Q: What does r2SCAN+U give for FeCaSi₂O₆ (P-1)?
A: The opposite-spin valence band edge below the VBM is 1.27 eV and the energy of the other spin channel's band edge above the conduction band minimum is 0.12 eV.

Q: What does HSE06 hybrid DFT give for K2ZrI4Cl2 (C2/m)?
A: The calculated band gap Eg is 2.62 eV.